Formula  Symmetry  Case  Theory  Remark  Result
short-circuited Ir(111)/Hf0.5Zr0.5O2(001)/Ir(111) capacitor with a polar Pca2_1 film  -  ferroelectric: ordered alloy, 8 cation layers, single domain, electrodes: FCC Ir strained to the ferroelectric, interfaces: abrupt, polarization reference: cubic fluorite  TASK on r²SCAN+rVV10 geometries  not checked against measurements; the electrode is strained by up to 6.7%  out-of-plane electric field in the film (negative if it opposes the polarization) 0.8 MV/cm
bare Ir(111)  -  O atom (bonded to C, and to 2 Ir of the surface) of intact adsorbed HCHO, coverage 0.98 per nm²  r²SCAN ΔSCF on r²SCAN+rVV10 geometries  at best metastable, as a reacted form is lower  core-level O 1s binding energy (from the Fermi level, calibrated to one measured line) 530.50 eV
hexafluoroacetylacetone (enol) adsorbed on amorphous Al2O3 with 7.2 OH per nm²  -  molecular adsorption, coverage 0.90 nm⁻²  ωB97M-V//r²SCAN+rVV10  not checked against measurements; one small patch, and a learned potential made the glass; the surface is metastable, as it has a lower form  adsorption energy (negative if bound) -1.29 eV
adsorbed CF2 on hydroxylated hexagonal-phase La2O3(0001) with a hydroxyl density of 10.0 OH nm⁻²  -  coverage 0.83 per nm², reacted: split into CO (with O from the surface, unbound) and 2 × F (on La), 2 C-F bonds opened  RPBE-D3//r²SCAN+rVV10  not checked against measurements; one of several forms of this termination; the surface is metastable, as it has a lower form; other products may be lower  reactive adsorption energy from the gas (negative if exothermic) -4.41 eV
cleavage of adsorbed CHNH2 into adsorbed CNH2 and one H adatom on the Si-terminated (021) face of TiSi2 in the C49 structure (lattice constants ordered a < c < b)  -  -  optB88-vdW//rev-vdW-DF2  the same calculation in rev-vdW-DF2 missed its lab check  activation barrier from the adsorbed reactant 0.90 eV
hydrolysis of the Si-H bond of Si(GeH3)(OH)2-H (SiGe cluster model) in water  -  associative pathway in pure water, 3 extra explicit H2O  ωB97M-V/C-PCM//B3LYP-D4  this method missed its lab check; the change with temperature is unreliable  log10 of the Eyring rate per bond in s⁻¹ (80 °C, in pure water) -3.7; log10 of the Eyring rate per bond in s⁻¹ (160 °C, in pure water) -2.2
reaction Ru(acac)(CO)* → Ru(acac)* + CO* on Ru(10-15)  -  acac: acetylacetonate  rev-vdW-DF2  this method missed its lab check  activation barrier from the adsorbed reactant 0.17 eV
a-In-Zn-O (cation ratio In:Zn = 1:3)  -  O atom (bonded to 2 In and 1 Zn at 1.94 to 2.16 Å), melt-quench model no. 2, without defects  r²SCAN with semicore states  such values missed their lab check; a learned potential made the glass  quadrupole coupling C_Q of ¹⁷O 4.48 MHz
HfRh3  Pm-3m  -  r2SCAN  not checked against measurements  Fermi surface area summed over both spins 41.2 Å⁻²; mean Fermi velocity 5.73 ×10⁵ m/s; density of states at the Fermi level 0.788 states/(eV atom)
Ruddlesden-Popper Sr2TiO4 with 1 Sr replaced by Ba per 4 formula units  -  stress-free P4mm crystal, undistorted RP cell directions, a no longer than b  PBEsol  not checked against measurements; the cell is polar, so this may be a frozen ferroelectric's response; includes local shifts around the defects  ionic polarization from formal charges 1.0 μC/cm²
fluorinated silicate glass (SiOF) containing 7 at.% F (Si36F8O68 cell)  -  reaction Si-F + H2 → Si-H + HF of one molecule with one Si-F bond, F bound to 1 Si is displaced from Si with 1 F and 3 O ligands, at a single representative 1.59 Å bond  r²SCAN on r²SCAN+rVV10 geometries  the same calculation in r2SCAN+rVV10 missed its lab check on reaction energies; the glass is a bond-switching model  reaction energy (from the free gas and the empty glass, with the by-product removed to the gas, negative if favourable) 1.47 eV
LuNiSn4  Cmmm  DFT-r2SCAN optimised structure, a0 < c0 < b0  HSE06  -  mean Fermi velocity 8.77 ×10⁵ m/s